DFT results

Within HSE06, Nb2CN (Imm2) (remark: doubtful: it includes the strain energy of another functional's geometry) is found to have an energy of mixing from NbN and NbC in the P-6m2 structure of -25.88 meV/atom.